Simulation summary

Q: What does G0W0@r²SCAN give for cobalt phosphosulfide (Pca21)?
A: The calculated minimum direct gap minus fundamental gap from G0W0, excluding exciton binding is 0.24 eV.

Q: What does G0W0@r²SCAN give for Ca(SH)Br (P63mc)?
A: The calculated minimum direct gap minus fundamental gap from G0W0, excluding exciton binding is 0.00 eV.

Q: What does G0W0@r²SCAN give for KAlSi2S6 (P1)?
A: The calculated minimum direct gap minus fundamental gap from G0W0, excluding exciton binding is 0.08 eV.

Task: estimate the G0W0@r²SCAN result for KLaTi2O6 (P4/mmm).
Answer: calculated minimum direct gap minus fundamental gap from G0W0, excluding exciton binding 0.28 eV

Q: What does G0W0@r²SCAN give for Cs2NaScH6 (Fm-3m)?
A: The calculated minimum direct gap minus fundamental gap from G0W0, excluding exciton binding is 0.00 eV.

Task: estimate the G0W0@r²SCAN result for Cs5NaSe3 (Amm2).
Answer: calculated minimum direct gap minus fundamental gap from G0W0, excluding exciton binding 0.00 eV

Q: What does G0W0@r²SCAN give for Sc2(SO3)3 (P63/m)?
A: The calculated minimum direct gap minus fundamental gap from G0W0, excluding exciton binding is 0.11 eV.

Task: estimate the G0W0@r²SCAN result for Rb2O2 (Immm).
Answer: calculated minimum direct gap minus fundamental gap from G0W0, excluding exciton binding 0.06 eV

Q: What does G0W0@r²SCAN give for lithium hydrogen sulfide (Ama2)?
A: The calculated minimum direct gap minus fundamental gap from G0W0, excluding exciton binding is 0.00 eV.

Task: estimate the G0W0@r²SCAN result for NaH2BS3O12 (C2).
Answer: calculated minimum direct gap minus fundamental gap from G0W0, excluding exciton binding 0.00 eV

Q: What does G0W0@r²SCAN give for La2NbSiN5 (Cc)?
A: The calculated minimum direct gap minus fundamental gap from G0W0, excluding exciton binding is 0.01 eV.

Q: What does G0W0@r²SCAN give for CaSnGeO5 (C2/c)?
A: The calculated minimum direct gap minus fundamental gap from G0W0, excluding exciton binding is 0.00 eV.

Task: estimate the G0W0@r²SCAN result for tetragonal sodium thiophosphate (P-421c).
Answer: calculated minimum direct gap minus fundamental gap from G0W0, excluding exciton binding 0.00 eV

Q: What does G0W0@r²SCAN give for Na2SrSe2 (P-3m1)?
A: The calculated minimum direct gap minus fundamental gap from G0W0, excluding exciton binding is 0.00 eV.

Task: estimate the G0W0@r²SCAN result for RbAcS2 (R-3m).
Answer: calculated minimum direct gap minus fundamental gap from G0W0, excluding exciton binding 0.15 eV

Task: estimate the G0W0@r²SCAN result for BaB2O4 (Pnnm).
Answer: calculated minimum direct gap minus fundamental gap from G0W0, excluding exciton binding 0.05 eV

Q: What does G0W0@r²SCAN give for gallium metaphosphate (Cc)?
A: The calculated minimum direct gap minus fundamental gap from G0W0, excluding exciton binding is 0.03 eV.

Task: estimate the G0W0@r²SCAN result for Rb3Ca2Br7 (I4/mmm).
Answer: calculated minimum direct gap minus fundamental gap from G0W0, excluding exciton binding 0.25 eV

Task: estimate the G0W0@r²SCAN result for Ba2SrCl6 (Immm).
Answer: calculated minimum direct gap minus fundamental gap from G0W0, excluding exciton binding 0.12 eV

Task: estimate the G0W0@r²SCAN result for strontium thiogallate (Cccm).
Answer: calculated minimum direct gap minus fundamental gap from G0W0, excluding exciton binding 0.09 eV

Q: What does G0W0@r²SCAN give for calcite-type GaBO3 (R-3c)?
A: The calculated minimum direct gap minus fundamental gap from G0W0, excluding exciton binding is 0.00 eV.

Q: What does G0W0@r²SCAN give for magnesium molybdate (P3121)?
A: The calculated minimum direct gap minus fundamental gap from G0W0, excluding exciton binding is 0.01 eV.

Q: What does G0W0@r²SCAN give for YInCl4 (C2/c)?
A: The calculated minimum direct gap minus fundamental gap from G0W0, excluding exciton binding is 0.08 eV.

Q: What does G0W0@r²SCAN give for Na7NbSiSe8 (P-4)?
A: The calculated minimum direct gap minus fundamental gap from G0W0, excluding exciton binding is 0.06 eV.